DFT results

| Crystal | Symmetry | Functional | Result |
|---|---|---|---|
| ordered CuTe₀.₅S₀.₅ | #115 | r²SCAN | stiffness matrix element C11 106 GPa; stiffness matrix element C12 51.9 GPa; stiffness matrix element C13 67.3 GPa; stiffness matrix element C33 103 GPa; stiffness matrix element C44 26.0 GPa; stiffness matrix element C66 9.6 GPa |
| SrAg4Ge2 | Cmmm | r²SCAN | stiffness matrix element C44 40.8 GPa; stiffness matrix element C55 22.2 GPa; stiffness matrix element C66 35.6 GPa |